Simulation summary

Compound & Functional & Remark & Work of separation [J/m²] \\
\hline
Σ11 (332)[1-10] symmetric tilt grain boundary in rock-salt TiC & DFT (PBEsol) & not checked against measurements & 5.85 \\
the Σ35 (513)[11-2] symmetric tilt grain boundary in fcc Rh & DFT (PBEsol) & not checked against measurements & 4.48 \\